First-principles data

DFT-r2SCAN run on monoclinic indium gallium zinc oxide (InGaZnO4) in P2/m, Cr(Ga) defect, with its cations ordered, in its lowest form at each charge (remark: the supercell may bias an open shell's anisotropy; not checked against measurements) finished: lowest principal value of the elastic dipole (positive if it expands the crystal) (charge +1, Fermi level at the valence band top) = -1.5 eV, middle principal value of the elastic dipole (positive if it expands the crystal) (charge +1, Fermi level at the valence band top) = 0.0 eV, highest principal value of the elastic dipole (positive if it expands the crystal) (charge +1, Fermi level at the valence band top) = 3.6 eV
DFT-HSE06 run on wurtzite aluminium nitride in P63mc, Cr(i) defect, in the lowest form on its migration path (remark: a rival form or path lies close; the supercell may bias an open shell's anisotropy; not checked against measurements) finished: lowest principal value of the elastic dipole (positive if it expands the crystal) (charge +3, Fermi level at the valence band top) = 5.4 eV, middle principal value of the elastic dipole (positive if it expands the crystal) (charge +3, Fermi level at the valence band top) = 6.7 eV, highest principal value of the elastic dipole (positive if it expands the crystal) (charge +3, Fermi level at the valence band top) = 25.4 eV
DFT-HSE06 run on zinc-blende GaAs in F-43m, Ti on Ga's site next to a vacancy of Ga, in the lowest form on its migration path (remark: a rival form or path lies close; the same calculation in r2SCAN missed its lab check) finished: lowest principal value of the elastic dipole (positive if it expands the crystal) (charge -2, Fermi level at the valence band top) = -5.9 eV, middle principal value of the elastic dipole (positive if it expands the crystal) (charge -2, Fermi level at the valence band top) = -4.2 eV, highest principal value of the elastic dipole (positive if it expands the crystal) (charge -2, Fermi level at the valence band top) = -3.4 eV
DD-r²SCAN run on alpha-Al2O3 in R-3c, vacancy of O next to interstitial H, in its lowest form at each charge (remark: not checked against measurements) finished: lowest principal value of the elastic dipole (positive if it expands the crystal) (charge -1, Fermi level at the valence band top) = -4.0 eV, middle principal value of the elastic dipole (positive if it expands the crystal) (charge -1, Fermi level at the valence band top) = 7.1 eV, highest principal value of the elastic dipole (positive if it expands the crystal) (charge -1, Fermi level at the valence band top) = 20.7 eV
DFT-r2SCAN run on hexagonal lanthanum sesquioxide in P-3m1, Al(La)–V(O) pair, in its lowest form at each charge (remark: not checked against measurements) finished: lowest principal value of the elastic dipole (positive if it expands the crystal) (charge +2, Fermi level at the valence band top) = -13.0 eV, middle principal value of the elastic dipole (positive if it expands the crystal) (charge +2, Fermi level at the valence band top) = -9.7 eV, highest principal value of the elastic dipole (positive if it expands the crystal) (charge +2, Fermi level at the valence band top) = 5.2 eV
DFT-r2SCAN run on ferroelectric orthorhombic hafnium(IV) oxide, Fe(i) defect, in the lowest form on its migration path (remark: the supercell may bias an open shell's anisotropy; not checked against measurements) finished: lowest principal value of the elastic dipole (positive if it expands the crystal) (charge 0) = 12.6 eV, middle principal value of the elastic dipole (positive if it expands the crystal) (charge 0) = 13.6 eV, highest principal value of the elastic dipole (positive if it expands the crystal) (charge 0) = 16.4 eV
DFT-PBEsol run on 4H-carborundum in P63mc, Al(Si)–V(Si) pair, in the lowest form on its migration path (remark: a rival form or path lies close; the pair may not be bound; the supercell may bias an open shell's anisotropy; not checked against measurements) finished: lowest principal value of the elastic dipole (positive if it expands the crystal) (charge -1, Fermi level at the valence band top) = -21.0 eV, middle principal value of the elastic dipole (positive if it expands the crystal) (charge -1, Fermi level at the valence band top) = -7.9 eV, highest principal value of the elastic dipole (positive if it expands the crystal) (charge -1, Fermi level at the valence band top) = 4.0 eV
DFT-r2SCAN run on beta-gallium sesquioxide in C2/m, Ti(Ga)–O(i) pair, in its lowest form at each charge (remark: not checked against measurements) finished: lowest principal value of the elastic dipole (positive if it expands the crystal) (charge -1, Fermi level at the valence band top) = 10.1 eV, middle principal value of the elastic dipole (positive if it expands the crystal) (charge -1, Fermi level at the valence band top) = 16.9 eV, highest principal value of the elastic dipole (positive if it expands the crystal) (charge -1, Fermi level at the valence band top) = 16.9 eV
DFT-HSE06 run on HfZrO4 in Pc, interstitial C, an ordered alloy, in the lowest form on its migration path (remark: a rival form or path lies close; not checked against measurements) finished: lowest principal value of the elastic dipole (positive if it expands the crystal) (charge -2, Fermi level at the valence band top) = 6.1 eV, middle principal value of the elastic dipole (positive if it expands the crystal) (charge -2, Fermi level at the valence band top) = 19.4 eV, highest principal value of the elastic dipole (positive if it expands the crystal) (charge -2, Fermi level at the valence band top) = 21.4 eV
DD-r²SCAN run on α-quartz silicon(IV) oxide, F(O)–F(O) pair, in its lowest form at each charge (remark: not checked against measurements) finished: lowest principal value of the elastic dipole (positive if it expands the crystal) (charge 0) = -3.3 eV, middle principal value of the elastic dipole (positive if it expands the crystal) (charge 0) = 0.9 eV, highest principal value of the elastic dipole (positive if it expands the crystal) (charge 0) = 8.8 eV
DFT-r2SCAN run on diamond cubic elemental silicon in Fd-3m, B(Si)–Co(i) pair, in its lowest form at each charge finished: lowest principal value of the elastic dipole (positive if it expands the crystal) (charge 0) = -10.9 eV, middle principal value of the elastic dipole (positive if it expands the crystal) (charge 0) = -7.6 eV, highest principal value of the elastic dipole (positive if it expands the crystal) (charge 0) = -7.6 eV
DFT-PBEsol run on MnP-type nickel monosilicide, Sc(Ni) defect (remark: not checked against measurements) finished: lowest principal value of the elastic dipole (positive if it expands the crystal) = 13.7 eV, middle principal value of the elastic dipole (positive if it expands the crystal) = 14.9 eV, highest principal value of the elastic dipole (positive if it expands the crystal) = 15.5 eV